Simulation summary

According to DFT-PBEsol, In4GaP4As (space group Imm2) has a formation enthalpy of -0.22 eV atom⁻¹.

At the rev-vdW-DF2 level, CoPdSb2 (space group P-3m1, No. 164) (remark: doubtful: it includes the strain energy of another functional's geometry) shows a formation enthalpy of -0.28 eV atom⁻¹.

According to DFT-PBEsol, KAg3ZrS4 (space group P-43m) has a formation enthalpy of -0.79 eV atom⁻¹.

At the WC level, Al2Ga3N3As2 (space group C2, No. 5) (remark: doubtful: it includes the strain energy of another functional's geometry) shows a formation enthalpy of -0.51 eV atom⁻¹.